Calculated properties

FeZrSbO6 (P312) by r2SCAN+U (remark: without LO-TO splitting) → ω_max(Γ) 738 cm^-1